Computed values

[PBEsol + Kubo-Greenwood] RuAl (Pm-3m), randomly placed Al vacancies, 6.1 per 100 lattice sites, or 12% of the Al sites, begun with parallel moments, atoms at rest, averaged over directions, two spin channels in parallel (remark: spin mixing could raise it; relaxed without spin): residual resistivity ρ_0 = 39.0 μΩ·cm, specific residual resistivity of the defects ρ_0/c = 6.4 μΩ cm per % of sites
[HSE06 on r²SCAN geometries] amorphous Ga-Zn-O with Ga:Zn = 5:1, pristine (remark: such values missed their lab check; a learned potential made the glass): mean ¹⁷O QCC magnitude (C_Q, average of 8 quenched configurations) = 5.11 MHz, site-averaged absolute NQCC (C_Q) of O-17, minimum among 8 quenched structures = 4.93 MHz, mean absolute C_Q(¹⁷O), max. of 8 quenched samples = 5.39 MHz, 1σ inter-sample scatter of the mean ¹⁷O NQCC magnitude, C_Q, over 8 quenched models = 0.17 MHz, average absolute ⁶⁷Zn quadrupole coupling constant C_Q over 8 quenched models = 21.2 MHz, mean size of the quadrupole coupling C_Q of ⁶⁷Zn, lowest of 8 quenched samples = 18.3 MHz
[LAK on r²SCAN geometries] amorphous Ga-Zn-O with Ga:Zn = 1:1, Ga atom (bonded to 6 O; 3.89 Å from the defect) at interstitial H (charge -1; as H on metal; nearest metals Zn at 1.7 Å, Zn at 1.7 Å, Ga at 3.1 Å, Ga at 3.2 Å and Ga at 3.4 Å) (remark: such values missed their lab check; a learned potential made the glass; usually not the lowest form at this charge): ⁷¹Ga quadrupolar coupling constant C_Q = 15.4 MHz
[r²SCAN+rVV10] pristine AlN (101̄0) facet, C atom (bonded to 2 H, N and C; C-N 1.45 Å, C-C 1.53 Å; one of 3 alike) of intact adsorbed Hf(NEtMe)4, at a coverage of 0.59/nm² (remark: partly dissociated, with a bond stretched by over 18%; at best metastable, as a reacted form is lower): smallest bonded C–H distance = 1.09 angstrom, distance from C to its farthest bonded H neighbor = 1.10 angstrom, vertical offset Δz from the highest non-H atom of the pre-adsorption surface = 5.1 angstrom
[transition-state theory on r²SCAN+rVV10] amorphous SiC:H with a hydrogen content of 42 at.% (simulation cell Si₄₀C₄₄H₆₀), one HCl molecule, at one cell's bottleneck, in a ring of 9 Si and 9 C atoms, centred 1.63 Å from the nearest atom of the undisturbed glass, closest contact H to H 1.46 Å (remark: not checked against measurements; the glass is a bond-switching model; for the intact gas, which may also react with the glass; uncertain by an order of magnitude or more; a real film may be far more permeable): base-10 logarithm of the gas permeability of that cell in mol/(m·s·Pa) at 25 °C in the dilute limit = -52.9, base-10 logarithm of the gas permeability of that cell in mol/(m·s·Pa) at 200 °C in the dilute limit = -39.2, base-10 logarithm of the gas permeability of that cell in mol/(m·s·Pa) at 400 °C in the dilute limit = -32.2
[rev-vdW-DF2 on r²SCAN+rVV10 geometries] Cs adatom on free-standing 1H-MoSe₂ monolayer with a MoSe_3 vacancy cut from the upper face, one Mo removed with three of its Se neighbours (remark: not checked against measurements): through-layer migration barrier for an atom landing on the upper face, relative to its landing site = 4.01 eV, out-of-plane diffusion barrier across the sheet from the bottom side, from the landing site = 3.93 eV
[TASK] C on Si's site near the interface of SiO2 on 4H-SiC(11-20), 0.6 Å into the amorphous SiO2 from interface 2, at a site bonded to 1 C + 3 O (remark: one site in one model; involves a charge that breaks a bond of the interface's own; the same calculation in HSE06 missed its lab check): U_eff (q = 0) = 1.71 eV
[optB88-vdW//rev-vdW-DF2] reaction AlH3(N(CH3)3)* → AlH3* + N(CH3)3* on Ir(111) precovered with 2.5 Me-amd per nm², 1.61 nm² cell, Me-amd: N,N'-dimethylacetamidinate (remark: the same calculation in rev-vdW-DF2 missed its lab check on clean surfaces' barriers; the barrier may be too high, as the path starts above the reactants' lowest state; the clean surface's cell may differ in width; the clean surface's value is doubtful): ΔE_TS relative to the clean surface (gas-phase reference for both) = 0.68 eV
[r²SCAN+rVV10] (2×1) Si₀.₅Ge₀.₅(100) with one hydrogen atom chemisorbed on each atom of the surface dimers, etch step F2(g) → 2 F (together on its neighbour Si), with the surface's Si-Si and Si-Ge parted, and Si-Ge formed (the first reaction of F2 near the Si-Si back bond of (*Ge)(*GeH)(*Si)SiH), near the site: one Si that starts bonded to Si at 2.36, Si at 2.36, Si at 2.39 and Ge at 2.41 Å, 1.22 nm² cell (remark: one random arrangement of the alloy): zero-point vibrational energy (ZPVE) contribution to the reaction energy from isolated reactants to product = 0.06 eV
[r²SCAN+rVV10] amorphous InGaZnO₄ slab bearing 6.9 OH per square nanometer of surface, band of the bend of OH bonded to Ga and In (the higher in wavenumber of 2 such; one mode per cell) at the reacting site before the step O-H* + Si(OEt)4 → O-Si(OEt)3* + EtOH, 1.2 nm² per periodic cell (remark: not checked against measurements; one small patch, and a learned potential made the glass): IR intensity per cell from the dynamic dipole normal to the surface = 8.5 km/mol
[DFT-HSE06] wurtzite ZnO, Si-vacancy pair (Si_Zn–V_O), M_tot = 1 μ_B at q = +3, M_tot = 0 μ_B at q = +2 (remark: one charge is never the lowest (negative U); the pair isn't bound at some charges; such values missed their lab check): reorganisation energy λ for q = +3, starting at the q = +2 equilibrium geometry = 1.02 eV, Huang–Rhys factor S for relaxation in charge state +3 from the geometry of charge state +2 = 55, effective phonon energy at charge +3, +3/+2 configuration coordinate = 16 meV, reorganisation energy λ for q = +2, starting at the q = +3 equilibrium geometry = 0.93 eV, Huang–Rhys factor S for relaxation in charge state +2 from the geometry of charge state +3 = 36, effective phonon energy at charge +2, +3/+2 configuration coordinate = 22 meV
[DFT-r2SCAN] amorphous In₂O₃, In atom (bonded to 5 O; 2.84 Å from the defect) at interstitial H (charge +1; as a hydroxyl; nearest metals In at 2.4 Å, In at 2.7 Å, In at 2.7 Å, In at 2.8 Å and In at 2.8 Å) (remark: not checked against measurements; a learned potential made the glass; without the cell's charged background, about 0.2 eV higher per unit of positive charge; with the core hole its sign may differ): initial-state In 1s core-level binding energy shift relative to the In average in the defect-free film = -0.27 eV, initial-state ΔBE(In 1s) vs. the same atom without the defect = 0.17 eV